| Formula | System | Method | Remark | Ground-state q_Bader(Ni) [e] | Q_Bader of Ni (final state, incl. core-hole charge) [e] |
|---|---|---|---|---|---|
| bare NiSi(010), in the setting Pnma, whose b is the shortest axis | surface Ni atom (bonded to 4 Si, and to O of the adsorbate; 0.1 Å above the adsorbate-free surface's top heavy atom) beside intact adsorbed RuO4, coverage 0.89 per nm² | r2SCAN on r2SCAN+rVV10 geometries | the thin slab distorts; the surface is metastable, as it has a lower form; partly dissociated, with a bond stretched by over 18%; at best metastable, as a reacted form is lower | -0.20 | 0.09 |
| bare NiAl(110) | surface Ni atom (bonded to 6 Al and 4 Ni, and to P of the adsorbate; 0.1 Å above the adsorbate-free surface's top heavy atom) beside intact adsorbed PCl3, coverage 1.08 per nm² | r2SCAN on r2SCAN+rVV10 geometries | at best metastable, as a reacted form is lower | -1.38 | -0.66 |